With hybrid DFT (HSE06), we obtain for an In-for-Si substitution (In(Si)) in zincblende Ge0.5Si0.5 (modeled as ordered, charge state q = -1) a d_In–Ge (4 nearest Ge) of 2.54 Å and a spring constant along the In–Ge axis for each of the 4 nearest Ge atoms of 7.8 eV/Å².